{"formula": "Ca2Si3C", "sg": "R32", "case": "B substituting for C, 1 in 4", "xc": "DFT-PBEsol", "DOS within ~0.4 eV of E_F [states/eV per atom]": 0.262}
{"formula": "Cd4SSeTe2", "sg": "R3m, rhombohedral", "case": "neutral S-on-Se antisite, relative to the pure elements, supercell of 32 atoms", "xc": "PET-OMAD-S (machine-learned potential)", "formation energy E_f [eV]": -0.04}
{"formula": "GaAl2P2As", "sg": "Cm, monoclinic", "xc": "PBE+D3(BJ)", "remark": "doubtful", "electron effective mass m* [m0]": 0.35}
{"formula": "Ba3Al3SiGe2", "sg": "R32, rhombohedral", "case": "(10-10)-oriented surface, 8.7 Å thick layer", "xc": "DFT-PBE", "γ_surf [J/m²]": 0.73}
{"formula": "delta-titanium nitride", "case": "(110)-oriented surface, 13.5 Å thick layer", "xc": "PET-OMat-S (machine-learned potential)", "γ_surf [J/m²]": 2.65}
{"formula": "InGa3Se3S", "sg": "P3m1", "case": "neutral S interstitial, 32-atom cell", "xc": "PBE+D3(BJ)", "greatest distance moved by any host atom [angstrom]": 1.103}
{"formula": "tetragonal rutile vanadium dioxide", "case": "(100)-oriented surface, 6.8 Å thick layer", "xc": "PET-OMat-S (machine-learned potential)", "γ_surf [J/m²]": 1.04}
{"formula": "MnP-type zirconium monotelluride", "sg": "Pnma, orthorhombic", "case": "(001)-oriented surface, 14.0 Å thick layer", "xc": "DFT-PBE", "nearest-neighbor distance averaged over all atoms [angstrom]": 2.887, "slab thickness between the outermost nuclei [angstrom]": 13.40, "minimum atomic pair distance r_min [angstrom]": 2.835}